| formula | system | method | remark | C_Q(¹¹⁵In) [MHz] | asymmetry parameter η of the electric field gradient tensor |
|---|---|---|---|---|---|
| amorphous InGaZnO4 of low density (5.24 g/cm³) | In atom (with a share of the trapped electrons; neighbours O at 2.08, 2.15 and 2.33 Å; nearest metal Zn at 2.64 Å; 1.46 Å from the defect) at an O vacancy holding one H (charge -1; as H on metal; the missing O was bonded to 1 In, 1 Ga and 1 Zn; nearest metals In at 1.5 Å, Ga at 1.7 Å, Zn at 1.9 Å, Zn at 3.4 Å and Zn at 3.4 Å) | r2SCAN meta-GGA | such values missed their lab check, which had only other elements; a learned potential made the glass; metals trap two of the electrons, and in HSE06 such forms are almost never as stable as charge +1; the sign means little, as η is near 1 | 371 | 0.99 |